DFT results

When NbWMo2S8 (P3m1, no. 156) (+0.75% uniaxial strain along [1-100]) is calculated with PBE+D3(BJ), the a-axis length is 3.203 Å, the unit-cell edge length c is 23.99 Å, the crystallographic density Dx is 5.676 g/cm3, the mean distance to the closest neighbouring atom is 2.417 Å, the shortest Nb–neighbor distance in the first coordination shell is 2.441 Å and the maximum first-shell Nb–neighbour separation r_max is 2.447 Å.